[r2SCAN] YZn₃InO₆ (R3m), lattice fixed to that of ScZn₃InO₆ (remark: without LO-TO splitting): highest zone-center phonon = 744 cm⁻¹
[GFN1-xTB (tight binding)] B₃N₂P (Imm2), biaxially strained by -1.5% in the (100) plane, cell otherwise fixed: calculated band gap = 3.37 eV
[r2SCAN] Sc2GaAlN4 (P2/m), +2% uniaxial strain along [100]: calculated band gap = 1.56 eV
[HISS] Ga₄P₂AsSb (Pmm2): bulk modulus = 81 GPa